DFT results

| crystal | symmetry | case | theory | remark | highest-frequency Γ mode without LO–TO splitting [1/cm] |
|---|---|---|---|---|---|
| ordered Hf0.5Ti0.5S2 | P-3m1 | +2% biaxial strain in the (0001) plane | rev-vdW-DF2 | without LO-TO splitting | 332 |